First-principles data

Formula, Symmetry, Theory, Remark, Formation enthalpy [eV/atom], experiment
A15 Ta3Si, Pm-3n, AM05, -, -0.33, Ta3Si (P42/n): formation enthalpy -36.9 kcal/mol (298 K)
ReCrB2, Amm2, HSE06, -, -0.11, -
Ag4Ge2Te5S, Cm, vdW-DF2, -, -0.11, -
BaSbO3, R3, r2SCAN+D4, -, -2.13, -
Y2HfO5, C2/c, SevenNet-0 (machine-learned potential), -, -3.57, -
HfNbSe2Te2, P-3m1, rVV10, -, -0.70, -
ZrMo3S6Te2, P3m1, rev-vdW-DF2, doubtful: it includes the strain energy of another functional's geometry, -0.88, -
Cd4HgSe2Te3, R3m, optB88-vdW, doubtful: it includes the strain energy of another functional's geometry, -0.39, -
SrInClBr2, P21/m, r2SCAN, -, -1.93, -
BaPb3Ga4O10, P1, SevenNet-0 (machine-learned potential), -, -1.70, -
NbV2S3, R32, TM, -, -1.00, -
antiperovskite La3CSn, -, r2SCAN, -, -0.64, -
Ti6W3NiPd2, Immm, optPBE-vdW, doubtful: it includes the strain energy of another functional's geometry, -0.25, -
CaMg5Bi4, P-3m1, PET-MAD-S 1.6 (machine-learned potential), -, -0.51, -
Mn2FeSn, F-43m, r2SCAN+rVV10, -, 0.08, -
Y2S2Te, Immm, HSE06, -, -2.13, -
Zr2CrAu, Fm-3m, r2SCAN, "doubtful: a missing or small moment may come from starting with too little spin, or none", -0.02, -
PtAu2, I4/mmm, rMS-RPBEl, doubtful: it includes the strain energy of another functional's geometry, 0.05, -
LaCo2SiGe, I4mm, r2SCAN+rVV10, -, -0.60, -
WMoS2Se2, P-6m2, HSE06+D3(BJ), -, -0.88, -
CsScO2, P63/mmc, HSE06, -, -2.64, -
YZrCu2Ga2, P-6m2, r2SCAN, -, -0.55, -
ZrTiSi, P4/nmm, SCAN, doubtful: it includes the strain energy of another functional's geometry, -0.81, -
MnRuAuAl, F-43m, AM05, -, -0.17, -
CaOBr, C2/m, r2SCAN+D3(BJ), -, -2.34, -
CAS2, P-3, HSE06, -, -3.12, CaAl2Si2O8 (P-1): formation enthalpy -4232.7 kJ/mol (298 K)
BaAg3Ga, I4mm, PET-OMAD-S (machine-learned potential), -, -0.21, -
barium hexafluoroplatinate(IV), R-3m, SevenNet-l3i5 (machine-learned potential), -, -2.45, -
In2SnSe, I-42d, PET-OMAD-S (machine-learned potential), -, -0.18, -
MgPbF6, R-3, HSE06, -, -2.62, -
HgZn3S3Te, R3m, N12, doubtful: it includes the strain energy of another functional's geometry, -0.45, -
Sb3AlSe2S2Te2, Cm, r2SCAN+D3(BJ), -, -0.39, -